BaSrAgBi (F-43m)
functional: WC
V/N: 33.4 Å³ per atom

Co2NiSi3 (#123)
functional: LDA
V/N: 10.3 Å³ per atom

PbBaSe2 (#166)
functional: GGA-PBEsol
V/N: 31.8 Å³ per atom

Ga2In2Mg4SrBa (#38)
functional: r²SCAN
V/N: 26.9 Å³ per atom